Calculated properties

[HSE06 on r2SCAN geometries] a-InGaO (In:Ga = 1:5), Ga atom (bonded to 5 O at 1.91 to 2.07 Å), pristine, quenched model 1 (remark: such values missed their lab check; a learned potential made the glass): quadrupole coupling C_Q of ⁷¹Ga = 15.8 MHz
[HISS] monoclinic HfO2 (P21/c), interstitial Co, net spin 2 μB at charge +1 and 1 μB at charge 0, in a metastable form at charge +1 (remark: such values missed their lab check): vertical photoionization energy (electron release from charge 0) = 2.63 eV
[DFT-r2SCAN] In-doped wurtzite AlN with In on 33.3% of cation sites, (0001)-oriented film at -1% biaxial strain, single Al32In16N48 special quasirandom structure, monodomain (remark: not checked against measurements): piezoelectric constant e33 = 1.10 C/m², piezoelectric constant e31 = -0.64 C/m², piezoelectric constant e15 = -0.43 C/m², piezoelectric constant e31,f of a clamped film = -0.96 C/m²
[rev-vdW-DF2] O-precovered Ru(0001) (11.8 O per nm²) with adsorbed Ru(CO)2, in-plane cell area 1.02 nm²: net Bader charge on the adsorbate = 0.47 e, work function change on adsorption = -0.38 eV, highest harmonic wavenumber of the adsorbate = 2023 cm-1
[r2SCAN + Boltzmann transport] fluorite-type Al2Pt (remark: this method missed its lab check): electron mean free path at 295 K, as ρλ over the phonon-limited resistivity = 12.1 nm, current-weighted electron mean free path at 295 K = 13.6 nm
[optB88-vdW//rev-vdW-DF2] SiCl2CH3* → CH3* + SiCl2* step on the Si-terminated IrSi(011) surface, indexed with b < a < c (remark: the same calculation in rev-vdW-DF2 missed its lab check): activation barrier from the adsorbed reactant = 0.95 eV
[RPBE//r2SCAN+rVV10] F/Mo(110) with 14.3 F atoms nm⁻² adsorbed on the originally clean surface, removal of one surface atom as MoF4(g), surface area of 0.84 nm² per cell (remark: not checked against measurements; an upper bound): removal energy (at the easiest site found, with any ligands taken from the surface) = 3.40 eV
[r2SCAN+rVV10] single Pt atom on S-deficient freestanding monolayer GaS, one S atom removed from the top surface, landing site for approach from below: Bader charge of Pt = -0.26 e, Hirshfeld moment of Pt = 0.00 μB, net spin moment = 0 μB, shortest Pt-S distance = 2.27 Å, shortest Pt-Ga distance = 2.31 Å
[ωB97M(2)//PBE0-D3(BJ)] gas-phase reaction P(nPr)3 → P(nPr)2 + nPr: bond dissociation enthalpy at 298 K = 305.5 kJ/mol
[PBE0-D3(BJ)/SMD//B3LYP-D4] Si-N cleavage reaction in silicon nitride wet etching by aqueous OH⁻ (model cluster Si(NH2)3-NHSi(OH)3), with 3 extra explicit water molecules and 1 M etchant, via an associative route (remark: this method missed its lab check; the change with temperature is unreliable; ωB97M-V's Si-N barriers are far below those from measured etch rates): log10 of the Eyring rate per bond in s⁻¹ (80 °C, 1 mol/L of etchant) = 4.2
[HISS + transition-state theory with r2SCAN prefactors] H at an interstitial site in amorphous In-Zn oxide (In:Zn = 1:1 at. ratio), 162-atom supercell, sample 1 (remark: a learned potential made the glass; the activation energy is too high, to judge by measurements): log10 of the defect's diffusivity in cm²/s (charge +1, at 100 °C) = -17.3, log10 of the defect's diffusivity in cm²/s (charge +1, at 200 °C) = -13.8, log10 of the defect's diffusivity in cm²/s (charge +1, at 300 °C) = -11.6, log10 of the defect's diffusivity in cm²/s (charge +1, at 400 °C) = -10.1
[HSE06 on r2SCAN geometries] amorphous oxide with a metal composition of In:Ga:Zn = 1:1:2, O atom (bonded to 1 In, 1 Ga and 2 Zn; 3.11 Å from the defect) at interstitial H (charge -1; as a hydroxyl; nearest metals Zn at 2.3 Å, Zn at 2.3 Å, Ga at 2.5 Å, Ga at 2.8 Å and In at 3.0 Å) (remark: such values missed their lab check; a learned potential made the glass; metals trap two of the electrons, and in HSE06 such forms are almost never as stable as charge +1): quadrupole coupling C_Q of ¹⁷O = 4.43 MHz
[HSE06-D3(BJ)//r2SCAN+rVV10] amorphous Al2O3 with 7.2 OH per nm², reaction Ta(NMe2)5 → Ta(NMe2)4* + NMe2* (Ta(NMe2)5 = pentakis(dimethylamido)tantalum), 1.11 nm² cell (remark: r2SCAN+rVV10 missed its lab check on barriers; a higher saddle may lie on the way; a lower path may exist; crowded by its periodic images; one patch of a glass that a learned potential made; other bonds change too; the slab has a lower form): transition-state energy (relative to the separated reactants) = 1.40 eV
[HSE06 ΔSCF] amorphous Al2O3 on an amorphous In3GaZn2O8 substrate, Al atom (bonded to 6 O at 1.84 to 2.02 Å; 1.2 Å into the amorphous Al2O3 from the interface) in a stack (remark: atoms' shifts narrowly missed their lab check; one small model of the interface; the frozen core made Al's shifts 12% off in test molecules): core-level Al 2p binding-energy shift (relative to the mean line inside the amorphous Al2O3) = -0.34 eV
[r2SCAN+rVV10] Ge(111), with one H on each top Ge atom, etch step (*Ge)3GeF + HF(g) + HF(g) → (*Ge)2GeF2 + *GeH + HF(g) (HF breaking the Ge-Ge back bond, with a second HF as the proton's relay), 1.25 nm² cell: change in the cell's outward dipole (at the transition state, from the surface before the step) = -0.43 e Å, change in the cell's outward dipole (after the step, with any gaseous product gone, from the surface before the step) = -0.12 e Å
[PBE0-D3(BJ)] gaseous HfCl3(SMe): shortest Hf-Cl distance (centre to ligand) = 2.303 Å, longest Hf-Cl distance (centre to ligand) = 2.320 Å, Hf-S distance (centre to ligand) = 2.370 Å, intrinsic atomic orbital charge on the central Hf = 1.15 e, Bader charge on the central Hf = 2.35 e